Calculated properties

reaction BBr3(g) + SiHCl3(g) → BBr2SiCl3(g) + HBr(g) by transition-state theory with Eckart tunneling on CCSD(T)//ωB97X-D3(BJ) (remark: not checked against measurements; its basis overbinds saddles with such heavy atoms, so the barrier is probably too low) → log₁₀ of the rate coefficient in cm³ molecule⁻¹ s⁻¹ at 100 °C in the high-pressure limit -37.4, log₁₀ of the rate coefficient in cm³ molecule⁻¹ s⁻¹ at 200 °C in the high-pressure limit -32.7, log₁₀ of the rate coefficient in cm³ molecule⁻¹ s⁻¹ at 300 °C in the high-pressure limit -29.6, log₁₀ of the rate coefficient in cm³ molecule⁻¹ s⁻¹ at 400 °C in the high-pressure limit -27.3
protolytic elimination of HF from Ta(CH3O)3F2 + CH3OH to form Ta(CH3O)4F in the gas phase by transition-state theory with Eckart tunneling on ωB97M-V//ωB97X-D3(BJ) (remark: this method missed its lab check on rates; a lower saddle may exist) → log₁₀ of the rate coefficient in cm³ molecule⁻¹ s⁻¹ at 100 °C in the high-pressure limit -16.1, log₁₀ of the rate coefficient in cm³ molecule⁻¹ s⁻¹ at 200 °C in the high-pressure limit -15.8, log₁₀ of the rate coefficient in cm³ molecule⁻¹ s⁻¹ at 300 °C in the high-pressure limit -15.6, log₁₀ of the rate coefficient in cm³ molecule⁻¹ s⁻¹ at 400 °C in the high-pressure limit -15.5
the gas-phase ligand exchange BBr3 + Al(C2H5)3 → BBr2CH2CH3 + Al(C2H5)2Br by transition-state theory with Eckart tunneling on PW6B95-D3(BJ)//ωB97X-D3(BJ) (remark: not checked against measurements; overstated, as the saddle lies below the reactants) → log₁₀ of the rate coefficient in cm³ molecule⁻¹ s⁻¹ at 100 °C in the high-pressure limit -15.0, log₁₀ of the rate coefficient in cm³ molecule⁻¹ s⁻¹ at 200 °C in the high-pressure limit -15.1, log₁₀ of the rate coefficient in cm³ molecule⁻¹ s⁻¹ at 300 °C in the high-pressure limit -15.2, log₁₀ of the rate coefficient in cm³ molecule⁻¹ s⁻¹ at 400 °C in the high-pressure limit -15.2
metathesis reaction W(CH3)F5 + Al(CH3)3 → W(CH3)2F4 + Al(CH3)2F in the gas phase by transition-state theory with Eckart tunneling on PBE0-D3(BJ)//ωB97X-D3(BJ) (ωB97X-V for some structures) (remark: not checked against measurements; in ωB97M-V at 300 °C it's limited by collisions, so only an upper bound; overstated, as the saddle lies below the reactants) → log₁₀ of the rate coefficient in cm³ molecule⁻¹ s⁻¹ at 100 °C in the high-pressure limit -9.5, log₁₀ of the rate coefficient in cm³ molecule⁻¹ s⁻¹ at 200 °C in the high-pressure limit -9.5, log₁₀ of the rate coefficient in cm³ molecule⁻¹ s⁻¹ at 300 °C in the high-pressure limit -9.5, log₁₀ of the rate coefficient in cm³ molecule⁻¹ s⁻¹ at 400 °C in the high-pressure limit -9.8
the gas-phase ligand exchange Rh(MeCp)(chd) + Al(CH3)3 → Rh(CH3)(chd) + Al(MeCp)(CH3)2, chd: 1,3-cyclohexadiene by transition-state theory with Eckart tunneling on PBE0-D3(BJ)//ωB97X-D3(BJ) (remark: not checked against measurements; in ωB97M-V at 300 °C it's limited by the products' separation, so only an upper bound) → log₁₀ of the rate coefficient in cm³ molecule⁻¹ s⁻¹ at 100 °C in the high-pressure limit -34.0, log₁₀ of the rate coefficient in cm³ molecule⁻¹ s⁻¹ at 200 °C in the high-pressure limit -28.5, log₁₀ of the rate coefficient in cm³ molecule⁻¹ s⁻¹ at 300 °C in the high-pressure limit -24.9, log₁₀ of the rate coefficient in cm³ molecule⁻¹ s⁻¹ at 400 °C in the high-pressure limit -22.4
protolytic elimination of HCl from MoCl3F + HF to form MoCl2F2 in the gas phase by transition-state theory with Eckart tunneling on PW6B95-D3(BJ)//ωB97X-D3(BJ) (remark: the same calculation in ωB97M-V missed its lab check on rates) → log₁₀ of the rate coefficient in cm³ molecule⁻¹ s⁻¹ at 100 °C in the high-pressure limit -19.6, log₁₀ of the rate coefficient in cm³ molecule⁻¹ s⁻¹ at 200 °C in the high-pressure limit -18.2, log₁₀ of the rate coefficient in cm³ molecule⁻¹ s⁻¹ at 300 °C in the high-pressure limit -17.2, log₁₀ of the rate coefficient in cm³ molecule⁻¹ s⁻¹ at 400 °C in the high-pressure limit -16.5
protolytic elimination of CH4 from Sn(CH3)F3 + HF to form SnF4 in the gas phase by transition-state theory with Eckart tunneling on PBE0-D3(BJ)//ωB97X-D3(BJ) (remark: the same calculation in ωB97M-V missed its lab check on rates) → log₁₀ of the rate coefficient in cm³ molecule⁻¹ s⁻¹ at 100 °C in the high-pressure limit -29.4, log₁₀ of the rate coefficient in cm³ molecule⁻¹ s⁻¹ at 200 °C in the high-pressure limit -26.1, log₁₀ of the rate coefficient in cm³ molecule⁻¹ s⁻¹ at 300 °C in the high-pressure limit -23.8, log₁₀ of the rate coefficient in cm³ molecule⁻¹ s⁻¹ at 400 °C in the high-pressure limit -22.2
protolytic elimination of HCl from ReCl5 + N2H4 to form Re(NH2NH)Cl4 in the gas phase by transition-state theory with Eckart tunneling on ωB97M-V//ωB97X-D3(BJ) (remark: this method missed its lab check on rates; overstated, as the saddle lies below the reactants; strong spin-orbit coupling is left out) → log₁₀ of the rate coefficient in cm³ molecule⁻¹ s⁻¹ at 100 °C in the high-pressure limit -9.4, log₁₀ of the rate coefficient in cm³ molecule⁻¹ s⁻¹ at 200 °C in the high-pressure limit -9.8, log₁₀ of the rate coefficient in cm³ molecule⁻¹ s⁻¹ at 300 °C in the high-pressure limit -10.4, log₁₀ of the rate coefficient in cm³ molecule⁻¹ s⁻¹ at 400 °C in the high-pressure limit -10.9